## In-Ga-Zn oxide (amorphous, 5:1:6 metal atomic ratio), In atom (bonded to 5 O; to 6 O without the defect; 2.53 Å from the defect) at an O vacancy (charge +2; the missing O was bonded to 4 In; nearest metals In at 1.7 Å, In at 2.1 Å, In at 2.3 Å, In at 2.5 Å and Zn at 3.2 Å)
r2SCAN results
remark: not checked against measurements; a learned potential made the glass; includes a lasting rearrangement of the glass; without the cell's charged background, about 0.2 eV higher per unit of positive charge; with the core hole its sign may differ
initial-state In 1s core-level binding energy shift relative to the In average in the defect-free film: -0.11 eV
initial-state ΔBE(In 1s) vs. the same atom without the defect: 0.01 eV

## monoclinic gallium sesquioxide, Fe–H defect pair (Fe_Ga–Hᵢ), charge +1, at a 6-fold site of Ga, Cs symmetry
r2SCAN results
hydrogen–oxygen bond distance in the defect center: 1.057 Å
d(H···O) from the defect H to the closest acceptor it faces: 1.426 Å
net spin magnetic moment: 5 μ_B

## interstitial C near the interface of SiO2 on 4H-SiC(1-100), 1.1 Å into the amorphous SiO2 from interface 1, bonded to 1 C + 1 O at charge +2, bonded to 1 O + 2 Si at charge -2
HSE06 results
remark: one site in one model; shallow levels aren't counted; includes a wider rearrangement of the stack; the defect moves or rebonds away from this site
q(E_F = E_VBM), 4H-SiC: 2 e
thermodynamically stable charge state with the Fermi level at the 4H-SiC CBM: -1 e

## zinc-blende Ge₀.₅Si₀.₅, interstitial Mg atom (Mgᵢ), ordered model, charge +2, no free-carrier scattering, 1e20 defects/cm³, 300 K, relaxation-time approximation
HSE06 (partly with r2SCAN force constants) + T-matrix and Boltzmann transport results
remark: the same calculation in r2SCAN missed its lab check on dopants that give free carriers; the real, disordered material conducts heat much less well
50% accumulation frequency of the lattice thermal conductivity: 1.8 THz
cutoff phonon mean free path for 50% accumulation of κ_lat: 1000 nm

## CH₂NH adsorbate on Al₃Ta(110), Al-terminated
rev-vdW-DF2 results
nearest surface Ta distance from adsorbate C: 2.42 Å
nearest surface Al distance from adsorbate N: 1.94 Å
length of the C–H bond in the adsorbed state: 1.10 Å
length of the C–N bond in the adsorbed state: 1.51 Å
length of the N–H bond in the adsorbed state: 1.03 Å

## monoclinic hafnium(IV) oxide in P2₁/c, No. 14, Os on the Hf site (Os_Hf), net spin 1 μB at charge -3 and 0 μB at charge -4, in a metastable form at charge -3
HSE06 results
remark: one charge is never the lowest (negative U)
mass-weighted lattice relaxation ΔQ between the -3 and -4 charge states: 2.28 amu^½ Å
maximum atomic displacement between charge states -3 and -4: 0.14 Å

## alpha-aluminum(III) oxide in R3̄c, No. 167, P on the O site (P_O), neutral, 1 unpaired electron, averaged over directions
HSE06 (partly with r2SCAN force constants) + T-matrix and Boltzmann transport results
remark: the same calculation in r2SCAN missed its lab check; leaves out scattering by the defect's spin or reorientation
lattice thermal conductivity κ_L (300 K, 1e17 defects/cm³): 37.3 W/mK
lattice thermal conductivity (LTC) with 1 × 10^18 defects/cm^3 at T = 300 K: 37.2 W/mK
k_L (300 K, defect conc. 1e19 cm⁻³): 35.9 W/mK
phononic thermal conductivity at 300 K with 1 × 10²⁰ defects per cubic centimeter: 28.2 W/mK
lattice thermal conductivity (LTC) with 1 × 10^21 defects/cm^3 at T = 300 K: 14.4 W/mK

## O-site N dopant in amorphous InGaZnO (In/Ga/Zn = 2/1/1), at an O site originally bonded to Ga at 1.87 Å, In at 2.05 Å, In at 2.14 Å, Fermi level at the conduction band minimum, against ½N2 and ½O2
HSE06 (relaxed in HSE06) results
remark: a learned potential made the glass; not checked against measurements, and a related check on crystals missed; one site in one model
formation energy in charge state +1: 5.91 eV
formation energy in charge state 0: 4.57 eV
formation energy in charge state -1: 4.16 eV